trigonal InCrTeO6 [P-31c] by r2SCAN+U → hydrostatic pressure coefficient of the energy gap 35.5 meV/GPa, theoretical slope of Eg versus the natural logarithm of volume -6.06 eV, theoretical logarithmic volume derivative of the minimum direct bandgap -6.22 eV, log-log slope of magnetic moment versus volume 0.11, hydrostatic bulk modulus 171 GPa
monoclinic Ti2NiPtSn2 [Pm] by r2SCAN meta-GGA → hydrostatic pressure coefficient of the energy gap 0.1 meV/GPa, theoretical slope of Eg versus the natural logarithm of volume -0.02 eV, theoretical logarithmic volume derivative of the minimum direct bandgap -0.33 eV, hydrostatic bulk modulus 143 GPa
NaTbSi2O6 [P-1] by r2SCAN meta-GGA (remark: 4f levels left out) → hydrostatic pressure coefficient of the energy gap 37.5 meV/GPa, theoretical slope of Eg versus the natural logarithm of volume -2.86 eV, theoretical logarithmic volume derivative of the minimum direct bandgap -3.05 eV, hydrostatic bulk modulus 76.2 GPa
hexagonal CuAuGa2O4 [P-6m2] by r2SCAN meta-GGA → hydrostatic pressure coefficient of the energy gap 12.2 meV/GPa, theoretical slope of Eg versus the natural logarithm of volume -2.08 eV, theoretical logarithmic volume derivative of the minimum direct bandgap -5.56 eV, hydrostatic bulk modulus 171 GPa
monoclinic C5H4CoNO3P [P21/c] by r2SCAN+rVV10 → hydrostatic pressure coefficient of the energy gap -29.3 meV/GPa, theoretical slope of Eg versus the natural logarithm of volume 0.69 eV, theoretical logarithmic volume derivative of the minimum direct bandgap 0.11 eV, log-log slope of magnetic moment versus volume 0.05, hydrostatic bulk modulus 23.5 GPa
hexagonal Rb6HgSe4 [P63mc] by r2SCAN+rVV10 → hydrostatic pressure coefficient of the energy gap 17.9 meV/GPa, theoretical slope of Eg versus the natural logarithm of volume -0.33 eV, theoretical logarithmic volume derivative of the minimum direct bandgap -0.33 eV, hydrostatic bulk modulus 18.5 GPa
Ruddlesden–Popper Cs2SnI2Cl2 [I4/mmm] by r2SCAN+rVV10 → hydrostatic pressure coefficient of the energy gap -167 meV/GPa, theoretical slope of Eg versus the natural logarithm of volume 2.90 eV, theoretical logarithmic volume derivative of the minimum direct bandgap 2.90 eV, hydrostatic bulk modulus 17.4 GPa
orthorhombic AgNb3O8 [Ibam] by r2SCAN meta-GGA → hydrostatic pressure coefficient of the energy gap -8.0 meV/GPa, theoretical slope of Eg versus the natural logarithm of volume 1.50 eV, theoretical logarithmic volume derivative of the minimum direct bandgap 1.73 eV, hydrostatic bulk modulus 189 GPa
orthorhombic C4H6BF4LiO2 [P212121] by r2SCAN+rVV10 → hydrostatic pressure coefficient of the energy gap 31.4 meV/GPa, theoretical slope of Eg versus the natural logarithm of volume -0.35 eV, theoretical logarithmic volume derivative of the minimum direct bandgap -0.39 eV, hydrostatic bulk modulus 11.0 GPa
triclinic Pr(NH2SO3)3·2H2O [P-1] by r2SCAN+rVV10 (remark: 4f levels left out) → hydrostatic pressure coefficient of the energy gap 105 meV/GPa, theoretical slope of Eg versus the natural logarithm of volume -2.74 eV, hydrostatic bulk modulus 26.0 GPa
InAlSe3 [P61] by r2SCAN+rVV10 → hydrostatic pressure coefficient of the energy gap -16.3 meV/GPa, theoretical slope of Eg versus the natural logarithm of volume 0.54 eV, theoretical logarithmic volume derivative of the minimum direct bandgap -1.53 eV, hydrostatic bulk modulus 33.2 GPa
trigonal Na2PtF6 [P321] by r2SCAN meta-GGA → hydrostatic pressure coefficient of the energy gap 5.6 meV/GPa, theoretical slope of Eg versus the natural logarithm of volume -0.19 eV, theoretical logarithmic volume derivative of the minimum direct bandgap -0.23 eV, hydrostatic bulk modulus 33.4 GPa